{"formula": "NiO2", "sg": "R-3m", "xc": "r2SCAN+U+SOC", "remark": "The undoped crystal's own electrons and holes change the coefficient by 10 μV/K or more up to 10¹⁸ per cm³ at 900 K, and the second set's often at heavier doping and lower temperature too. Those values hang on the gap, and on giving electrons and holes the same relaxation time. HSE06 gives these bands a gap of 2.56 eV", "undoped electrical conductivity over relaxation time along the a axis at 900 K [×10¹⁸ per Ω m s]": 0.0026, "intrinsic σ/τ along c at 900 K [×10¹⁸ per Ω m s]": 0.0015}
{"formula": "skutterudite RhP3", "xc": "r2SCAN+SOC", "remark": "The undoped crystal's own electrons and holes change the coefficient by 10 μV/K or more up to 10²⁰ per cm³ at 300 K, up to 10²⁰ at 600 K and up to 10²⁰ at 900 K, and the second set's often at heavier doping and lower temperature too. Those values, of which some even have their sign reversed, hang on the overlap, and on giving electrons and holes the same relaxation time. r2SCAN can close a real gap. HSE06 gives these bands no gap", "intrinsic σ/τ at 300 K [×10¹⁸ per Ω m s]": 15, "intrinsic σ/τ at 600 K [×10¹⁸ per Ω m s]": 17, "intrinsic σ/τ at 900 K [×10¹⁸ per Ω m s]": 20}
{"formula": "ScGeSe3", "sg": "Cmc21", "xc": "HSE06+SOC", "intrinsic σ/τ at 300 K [×10¹⁸ per Ω m s]": 130, "intrinsic σ/τ at 600 K [×10¹⁸ per Ω m s]": 130, "intrinsic σ/τ at 900 K [×10¹⁸ per Ω m s]": 130}
{"formula": "Ag2HgGeO4", "sg": "Fmm2", "xc": "r2SCAN+SOC", "remark": "The undoped crystal's own electrons and holes change the coefficient by 10 μV/K or more up to 10²¹ per cm³ at 300 K, up to 10²¹ at 600 K and up to 10²¹ at 900 K, and the second set's often at heavier doping and lower temperature too. Those values, of which some even have their sign reversed, hang on the overlap, and on giving electrons and holes the same relaxation time. r2SCAN can close a real gap. HSE06 gives these bands a gap of 0.81 eV", "intrinsic σ/τ along c at 300 K [×10¹⁸ per Ω m s]": 3.1, "intrinsic σ/τ along c at 600 K [×10¹⁸ per Ω m s]": 5.9, "intrinsic σ/τ along c at 900 K [×10¹⁸ per Ω m s]": 9.4}
{"formula": "ZrSe2", "sg": "R-3m", "xc": "r2SCAN+SOC", "remark": "The undoped crystal's own electrons and holes change the coefficient by 10 μV/K or more up to 10¹⁹ per cm³ at 600 K and up to 10¹⁹ at 900 K, and the second set's often at heavier doping and lower temperature too. Those values, of which some even have their sign reversed, hang on the gap, and on giving electrons and holes the same relaxation time. r2SCAN usually makes a gap too narrow. HSE06 gives these bands a gap of 0.71 eV", "intrinsic σ/τ at 300 K [×10¹⁸ per Ω m s]": 0.00088, "intrinsic σ/τ at 600 K [×10¹⁸ per Ω m s]": 0.14, "intrinsic σ/τ at 900 K [×10¹⁸ per Ω m s]": 1.1}
{"formula": "2H-WS2", "xc": "r2SCAN+SOC", "remark": "The undoped crystal's own electrons and holes change the coefficient by 10 μV/K or more up to 10¹⁸ per cm³ at 900 K, and the second set's often at heavier doping and lower temperature too. Those values hang on the gap, and on giving electrons and holes the same relaxation time. r2SCAN usually makes a gap too narrow. HSE06 gives these bands a gap of 1.51 eV", "intrinsic σ/τ at 600 K [×10¹⁸ per Ω m s]": 0.00019, "intrinsic σ/τ at 900 K [×10¹⁸ per Ω m s]": 0.012}
{"formula": "Y3In3ZrSe8", "sg": "R-3m", "xc": "HSE06+SOC", "intrinsic σ/τ at 300 K [×10¹⁸ per Ω m s]": 0.00017, "intrinsic σ/τ at 600 K [×10¹⁸ per Ω m s]": 0.046, "intrinsic σ/τ at 900 K [×10¹⁸ per Ω m s]": 0.37}
{"formula": "Cu2ZnSnSeS3", "sg": "P1", "xc": "HSE06+SOC", "ratio of electrical conductivity to relaxation time along the highest-conductivity axis at 600 K without doping [×10¹⁸ per Ω m s]": 6.1e-05, "ratio of electrical conductivity to relaxation time along the highest-conductivity axis at 900 K without doping [×10¹⁸ per Ω m s]": 0.0050, "second-highest principal conductivity over scattering time at 600 K without doping [×10¹⁸ per Ω m s]": 5.4e-05, "second-highest principal conductivity over scattering time at 900 K without doping [×10¹⁸ per Ω m s]": 0.0046, "lowest principal conductivity over scattering time at 600 K without doping [×10¹⁸ per Ω m s]": 5.1e-05, "lowest principal conductivity over scattering time at 900 K without doping [×10¹⁸ per Ω m s]": 0.0043}
{"formula": "Cu2In2SeS3", "sg": "C2", "xc": "HSE06+SOC", "ratio of electrical conductivity to relaxation time along the highest-conductivity axis at 600 K without doping [×10¹⁸ per Ω m s]": 0.00015, "ratio of electrical conductivity to relaxation time along the highest-conductivity axis at 900 K without doping [×10¹⁸ per Ω m s]": 0.0093, "second-highest principal conductivity over scattering time at 600 K without doping [×10¹⁸ per Ω m s]": 0.00014, "second-highest principal conductivity over scattering time at 900 K without doping [×10¹⁸ per Ω m s]": 0.0091, "lowest principal conductivity over scattering time at 600 K without doping [×10¹⁸ per Ω m s]": 0.00013, "lowest principal conductivity over scattering time at 900 K without doping [×10¹⁸ per Ω m s]": 0.0085}
{"formula": "YbMg2Sb2", "sg": "P-3m1", "xc": "HSE06+SOC", "undoped electrical conductivity over relaxation time along the a axis at 600 K [×10¹⁸ per Ω m s]": 0.010, "undoped electrical conductivity over relaxation time along the a axis at 900 K [×10¹⁸ per Ω m s]": 0.22, "intrinsic σ/τ along c at 600 K [×10¹⁸ per Ω m s]": 0.0060, "intrinsic σ/τ along c at 900 K [×10¹⁸ per Ω m s]": 0.078}
{"formula": "Ag2O3", "sg": "Fdd2", "xc": "r2SCAN+SOC", "remark": "The undoped crystal's own electrons and holes change the coefficient by 10 μV/K or more up to 10¹⁹ per cm³ at 600 K and up to 10²⁰ at 900 K, and the second set's often at heavier doping and lower temperature too. Those values, of which some even have their sign reversed, hang on the gap, and on giving electrons and holes the same relaxation time. r2SCAN usually makes a gap too narrow. HSE06 gives these bands a gap of 1.71 eV", "undoped electrical conductivity over relaxation time along the a axis at 600 K [×10¹⁸ per Ω m s]": 0.025, "undoped electrical conductivity over relaxation time along the a axis at 900 K [×10¹⁸ per Ω m s]": 0.40, "undoped electrical conductivity over relaxation time along the b axis at 600 K [×10¹⁸ per Ω m s]": 0.014, "undoped electrical conductivity over relaxation time along the b axis at 900 K [×10¹⁸ per Ω m s]": 0.23, "intrinsic σ/τ along c at 600 K [×10¹⁸ per Ω m s]": 0.024, "intrinsic σ/τ along c at 900 K [×10¹⁸ per Ω m s]": 0.40}
{"formula": "TaRuP", "sg": "Pnma", "xc": "r2SCAN+SOC", "remark": "The undoped crystal's own electrons and holes change the coefficient by 10 μV/K or more up to 10²¹ per cm³ at 300 K, up to 10²¹ at 600 K and up to 10²¹ at 900 K, and the second set's often at heavier doping and lower temperature too. Those values, of which some even have their sign reversed, hang on the overlap, and on giving electrons and holes the same relaxation time. r2SCAN can close a real gap. HSE06 gives these bands no gap", "intrinsic σ/τ along c at 300 K [×10¹⁸ per Ω m s]": 43, "intrinsic σ/τ along c at 600 K [×10¹⁸ per Ω m s]": 44, "intrinsic σ/τ along c at 900 K [×10¹⁸ per Ω m s]": 47}
{"formula": "Sr2AuP", "sg": "P21/m", "xc": "r2SCAN+SOC", "remark": "The undoped crystal's own electrons and holes change the coefficient by 10 μV/K or more up to 10¹⁹ per cm³ at 900 K, and the second set's often at heavier doping and lower temperature too. Those values hang on the gap, and on giving electrons and holes the same relaxation time. r2SCAN usually makes a gap too narrow. HSE06 gives these bands a gap of 1.18 eV", "intrinsic σ/τ at 600 K [×10¹⁸ per Ω m s]": 0.00080, "intrinsic σ/τ at 900 K [×10¹⁸ per Ω m s]": 0.035}
{"formula": "TiTeSe4", "sg": "Imma", "xc": "r2SCAN+SOC", "remark": "The undoped crystal's own electrons and holes change the coefficient by 10 μV/K or more up to 10¹⁸ per cm³ at 300 K, up to 10¹⁹ at 600 K and up to 10²⁰ at 900 K, and the second set's often at heavier doping and lower temperature too. Those values hang on the gap, and on giving electrons and holes the same relaxation time. r2SCAN usually makes a gap too narrow. HSE06 gives these bands a gap of 0.45 eV", "intrinsic σ/τ along c at 300 K [×10¹⁸ per Ω m s]": 0.086, "intrinsic σ/τ along c at 600 K [×10¹⁸ per Ω m s]": 1.1, "intrinsic σ/τ along c at 900 K [×10¹⁸ per Ω m s]": 3.5}
{"formula": "SnO", "sg": "Pmn21", "xc": "r2SCAN+SOC", "undoped electrical conductivity over relaxation time along the a axis at 900 K [×10¹⁸ per Ω m s]": 0.00045, "undoped electrical conductivity over relaxation time along the b axis at 900 K [×10¹⁸ per Ω m s]": 0.00034, "intrinsic σ/τ along c at 900 K [×10¹⁸ per Ω m s]": 0.00022}
{"formula": "Ruddlesden-Popper Ba3Zr2S7", "sg": "I4/mmm", "xc": "HSE06+SOC", "intrinsic σ/τ at 600 K [×10¹⁸ per Ω m s]": 6.6e-05, "intrinsic σ/τ at 900 K [×10¹⁸ per Ω m s]": 0.0067}
{"formula": "ScNbS4", "sg": "C2/m", "xc": "r2SCAN+SOC", "remark": "The undoped crystal's own electrons and holes change the coefficient by 10 μV/K or more up to 10²⁰ per cm³ at 300 K, up to 10²⁰ at 600 K and up to 10²⁰ at 900 K, and the second set's often at heavier doping and lower temperature too. Those values, of which some even have their sign reversed, hang on the gap, and on giving electrons and holes the same relaxation time. r2SCAN usually makes a gap too narrow. HSE06 gives these bands a gap of 0.32 eV", "intrinsic σ/τ at 300 K [×10¹⁸ per Ω m s]": 2.4, "intrinsic σ/τ at 600 K [×10¹⁸ per Ω m s]": 7.1, "intrinsic σ/τ at 900 K [×10¹⁸ per Ω m s]": 13}
{"formula": "CdIn2GeAs4", "sg": "I-42m", "xc": "r2SCAN+SOC", "remark": "The undoped crystal's own electrons and holes change the coefficient by 10 μV/K or more up to 10¹⁸ per cm³ at 300 K, up to 10¹⁹ at 600 K and up to 10¹⁹ at 900 K, and the second set's often at heavier doping and lower temperature too. Those values, of which some even have their sign reversed, hang on the gap, and on giving electrons and holes the same relaxation time. r2SCAN usually makes a gap too narrow. HSE06 gives these bands a gap of 0.44 eV", "undoped electrical conductivity over relaxation time along the a axis at 300 K [×10¹⁸ per Ω m s]": 0.096, "undoped electrical conductivity over relaxation time along the a axis at 600 K [×10¹⁸ per Ω m s]": 0.54, "undoped electrical conductivity over relaxation time along the a axis at 900 K [×10¹⁸ per Ω m s]": 1.3, "intrinsic σ/τ along c at 300 K [×10¹⁸ per Ω m s]": 0.13, "intrinsic σ/τ along c at 600 K [×10¹⁸ per Ω m s]": 0.68, "intrinsic σ/τ along c at 900 K [×10¹⁸ per Ω m s]": 1.5}
{"formula": "L12 TiPt3", "sg": "Pm-3m", "xc": "r2SCAN+SOC", "remark": "The undoped crystal's own electrons and holes change the coefficient by 10 μV/K or more up to 10²¹ per cm³ at 300 K, up to 10²¹ at 600 K and up to 10²¹ at 900 K, and the second set's often at heavier doping and lower temperature too. Those values, of which some even have their sign reversed, hang on the overlap, and on giving electrons and holes the same relaxation time. HSE06 gives these bands no gap", "intrinsic σ/τ at 300 K [×10¹⁸ per Ω m s]": 100, "intrinsic σ/τ at 600 K [×10¹⁸ per Ω m s]": 110, "intrinsic σ/τ at 900 K [×10¹⁸ per Ω m s]": 110}
{"formula": "Ga2Te3", "sg": "Cc", "xc": "r2SCAN+SOC", "remark": "The undoped crystal's own electrons and holes change the coefficient by 10 μV/K or more up to 10¹⁸ per cm³ at 900 K, and the second set's often at heavier doping and lower temperature too. Those values hang on the gap, and on giving electrons and holes the same relaxation time. r2SCAN usually makes a gap too narrow. HSE06 gives these bands a gap of 1.15 eV", "ratio of electrical conductivity to relaxation time along the highest-conductivity axis at 600 K without doping [×10¹⁸ per Ω m s]": 0.0033, "ratio of electrical conductivity to relaxation time along the highest-conductivity axis at 900 K without doping [×10¹⁸ per Ω m s]": 0.085, "second-highest principal conductivity over scattering time at 600 K without doping [×10¹⁸ per Ω m s]": 0.0018, "second-highest principal conductivity over scattering time at 900 K without doping [×10¹⁸ per Ω m s]": 0.051, "lowest principal conductivity over scattering time at 600 K without doping [×10¹⁸ per Ω m s]": 0.0012, "lowest principal conductivity over scattering time at 900 K without doping [×10¹⁸ per Ω m s]": 0.034}
{"formula": "CaZn2Sb2", "sg": "P-3m1", "xc": "r2SCAN+SOC", "remark": "The undoped crystal's own electrons and holes change the coefficient by 10 μV/K or more up to 10¹⁹ per cm³ at 300 K, up to 10¹⁹ at 600 K and up to 10²⁰ at 900 K, and the second set's often at heavier doping and lower temperature too. Those values, of which some even have their sign reversed, hang on the overlap, and on giving electrons and holes the same relaxation time. r2SCAN can close a real gap. HSE06 gives these bands a gap of 0.27 eV", "undoped electrical conductivity over relaxation time along the a axis at 300 K [×10¹⁸ per Ω m s]": 1.9, "undoped electrical conductivity over relaxation time along the a axis at 600 K [×10¹⁸ per Ω m s]": 5.1, "undoped electrical conductivity over relaxation time along the a axis at 900 K [×10¹⁸ per Ω m s]": 9.7, "intrinsic σ/τ along c at 300 K [×10¹⁸ per Ω m s]": 0.45, "intrinsic σ/τ along c at 600 K [×10¹⁸ per Ω m s]": 1.6, "intrinsic σ/τ along c at 900 K [×10¹⁸ per Ω m s]": 3.5}
{"formula": "PrPt3B", "sg": "P4mm", "xc": "DFT-HSE06", "undoped electrical conductivity over relaxation time along the a axis at 300 K [×10¹⁸ per Ω m s]": 330, "undoped electrical conductivity over relaxation time along the a axis at 600 K [×10¹⁸ per Ω m s]": 330, "undoped electrical conductivity over relaxation time along the a axis at 900 K [×10¹⁸ per Ω m s]": 330, "intrinsic σ/τ along c at 300 K [×10¹⁸ per Ω m s]": 360, "intrinsic σ/τ along c at 600 K [×10¹⁸ per Ω m s]": 360, "intrinsic σ/τ along c at 900 K [×10¹⁸ per Ω m s]": 360}
{"formula": "Ag4SiO4", "sg": "P42/n", "xc": "r2SCAN+SOC", "remark": "The undoped crystal's own electrons and holes change the coefficient by 10 μV/K or more up to 10¹⁸ per cm³ at 900 K, and the second set's often at heavier doping and lower temperature too. Those values hang on the gap, and on giving electrons and holes the same relaxation time. r2SCAN usually makes a gap too narrow. HSE06 gives these bands a gap of 1.84 eV", "undoped electrical conductivity over relaxation time along the a axis at 600 K [×10¹⁸ per Ω m s]": 0.00058, "undoped electrical conductivity over relaxation time along the a axis at 900 K [×10¹⁸ per Ω m s]": 0.024, "intrinsic σ/τ along c at 600 K [×10¹⁸ per Ω m s]": 0.00038, "intrinsic σ/τ along c at 900 K [×10¹⁸ per Ω m s]": 0.016}
{"formula": "AuGa5Te8", "sg": "C2", "xc": "HSE06+SOC", "lowest principal conductivity over scattering time at 300 K without doping [×10¹⁸ per Ω m s]": 0.00011, "lowest principal conductivity over scattering time at 600 K without doping [×10¹⁸ per Ω m s]": 0.028, "lowest principal conductivity over scattering time at 900 K without doping [×10¹⁸ per Ω m s]": 0.26}